Computed values

At the r2SCAN+U level, the (010) surface of MnSnF4 [Cmc21] shows a surface energy of 0.28 J/m2.

According to DFT-r2SCAN, the (105) surface of MgAu₇Al₂ [I4/mmm] has a surface energy of 0.96 J/m2.